Computed values

Within r2SCAN+D4, As$_{2}$Te$_{2}$Se (#166) is found to have a shear modulus of 22 GPa and a Young's modulus of 53 GPa.

zirconium gallium germanide (ZrGa$_{2}$Ge) (#63) was studied in r2SCAN, where its bulk modulus equals 107 GPa.